Simulation summary

compound  symmetry  case  method  remark  result
Hg3SnSeTe3  R3m, No. 160  -  HSE06  -  electronic density of states near the Fermi level (within about 0.2 eV) 0.300 states/eV per atom
YIrIn  C2/m, No. 12  in the YCoIn lattice  vdW-DF-cx  -  electronic density of states near the Fermi level (within about 0.2 eV) 0.621 states/eV per atom
NiIr3Ga4  Im-3m, No. 229  -  PBEsol  -  electronic density of states near the Fermi level (within about 0.2 eV) 0.561 states/eV per atom
Cu2RhCo4Ni  P4/mmm, No. 123  in the Ir2RhCo4Ni lattice  r2SCAN  -  electronic density of states near the Fermi level (within about 0.2 eV) 0.907 states/eV per atom; near-EF spin polarization -70.12 %; largest local spin magnetic moment μ_spin 2.088 μ_B; orbital part of the moment on the most strongly magnetic element 0.091 μ_B
HfZrMoN2  Cm, No. 8  -  PBEsol  -  electronic density of states near the Fermi level (within about 0.2 eV) 0.322 states/eV per atom
SnSi6C3  R3m, No. 160  -  r2SCAN+rVV10  -  electronic density of states near the Fermi level (within about 0.2 eV) 0.166 states/eV per atom
ScTiNi  P-62m  -  BEEF-vdW  -  electronic density of states near the Fermi level (within about 0.2 eV) 0.799 states/eV per atom
Ti3VC3N  R3m, No. 160  -  optB86b-vdW  -  electronic density of states near the Fermi level (within about 0.2 eV) 0.350 states/eV per atom
TaMoC2  P-6m2, No. 187  applied [0001]–[11-20] shear of +6.75%  r2SCAN  -  electronic density of states near the Fermi level (within about 0.2 eV) 0.481 states/eV per atom; average band velocity magnitude at EF 3.870 10⁵ m/s; E_strain 23.96 meV per atom; stress in shear 9.942 GPa
V6C3B  R3, No. 146  in the V6C3N lattice  MS0  -  electronic density of states near the Fermi level (within about 0.2 eV) 0.488 states/eV per atom
MgHf3N4  Pm-3m, No. 221  -  TM  -  electronic density of states near the Fermi level (within about 0.2 eV) 0.155 states/eV per atom
Ni5GaP  P4/mmm, No. 123  (100) biaxial strain, ε = -0.8%  r2SCAN+rVV10  -  electronic density of states near the Fermi level (within about 0.2 eV) 0.163 states/eV per atom; E_strain 1.495 meV per atom; mean biaxial stress (tension positive) -2.738 GPa
Ti3Sb  Pm-3n  -  r2SCAN  -  electronic density of states near the Fermi level (within about 0.2 eV) 1.598 states/eV per atom
niobium mononitride  Fm-3m, No. 225  at 1.5 GPa  r2SCAN  doubtful  electronic density of states near the Fermi level (within about 0.2 eV) 0.431 states/eV per atom
AgCu2LaBi2  P-3m1, No. 164  -  vdW-DF-C09  -  electronic density of states near the Fermi level (within about 0.2 eV) 0.112 states/eV per atom
ordered In0.5Ga0.5Bi  Pmm2, No. 25  -  WC  -  electronic density of states near the Fermi level (within about 0.2 eV) 0.473 states/eV per atom; average band velocity magnitude at EF 9.286 10⁵ m/s
TiMo3  Fm-3m  +3% biaxial strain in the (111) plane  r2SCAN+rVV10  -  electronic density of states near the Fermi level (within about 0.2 eV) 0.797 states/eV per atom; average band velocity magnitude at EF 5.532 10⁵ m/s
YZr2Co3  P4/mmm, No. 123  -  LDA  doubtful  electronic density of states near the Fermi level (within about 0.2 eV) 1.008 states/eV per atom; largest local spin magnetic moment μ_spin 0.000 μ_B
MnFe5Ga4  P4/mmm, No. 123  -  LDA  -  electronic density of states near the Fermi level (within about 0.2 eV) 1.163 states/eV per atom; near-EF spin polarization -12.03 %; largest local spin magnetic moment μ_spin 1.695 μ_B; magnetocrystalline anisotropy energy (MAE, easy axis positive) -0.008 meV per atom; magnetocrystalline anisotropy energy density (positive for an easy axis) -0.123 MJ/m³; orbital part of the moment on the most strongly magnetic element 0.010 μ_B
Hf4InC2As  P-6m2, No. 187  -  WC  -  electronic density of states near the Fermi level (within about 0.2 eV) 0.405 states/eV per atom
Nb3W2Mo3  Immm, No. 71  (001) biaxial strain, ε = +1%  HSE06  -  electronic density of states near the Fermi level (within about 0.2 eV) 0.391 states/eV per atom; E_strain 3.910 meV per atom; mean biaxial stress (tension positive) 3.903 GPa
ScTaFeGe2  C2/m, No. 12  in the ScZrFeGe2 lattice  AM05  -  electronic density of states near the Fermi level (within about 0.2 eV) 0.571 states/eV per atom
VSn  P213, No. 198  -  r2SCAN+SOC  -  electronic density of states near the Fermi level (within about 0.2 eV) 0.647 states/eV per atom
Zr3SiP  Cmcm, No. 63  -  HSEsol  -  electronic density of states near the Fermi level (within about 0.2 eV) 0.490 states/eV per atom
CoMoIrRh  Pmmm, No. 47  -  LDA  -  electronic density of states near the Fermi level (within about 0.2 eV) 0.982 states/eV per atom; average band velocity magnitude at EF 3.250 10⁵ m/s
UFe4C4  I4/m, No. 87  -  PBEsol+SOC  doubtful: a missing or small moment may come from starting with too little spin, or none  electronic density of states near the Fermi level (within about 0.2 eV) 1.308 states/eV per atom; largest local spin magnetic moment μ_spin 0.014 μ_B
ZrNi6Zn  P-6m2, No. 187  -  PBEsol  -  electronic density of states near the Fermi level (within about 0.2 eV) 1.155 states/eV per atom; near-EF spin polarization -6.93 %; largest local spin magnetic moment μ_spin 0.035 μ_B
Co4RhNi  P-6m2, No. 187  -  vdW-DF  -  electronic density of states near the Fermi level (within about 0.2 eV) 0.973 states/eV per atom; near-EF spin polarization -29.79 %; largest local spin magnetic moment μ_spin 1.679 μ_B
Cu5Hg2Al  I4/mmm, No. 139  -  PBEsol  -  electronic density of states near the Fermi level (within about 0.2 eV) 0.252 states/eV per atom
FeCo3Si2  C2/m, No. 12  at 5 GPa  r2SCAN  -  electronic density of states near the Fermi level (within about 0.2 eV) 0.662 states/eV per atom; near-EF spin polarization -52.28 %; largest local spin magnetic moment μ_spin 2.869 μ_B
La4Rh4InPb  C2/m, No. 12  -  WC  -  electronic density of states near the Fermi level (within about 0.2 eV) 0.736 states/eV per atom
LaPt4In  Cmmm, No. 65  -  AM05  -  electronic density of states near the Fermi level (within about 0.2 eV) 0.400 states/eV per atom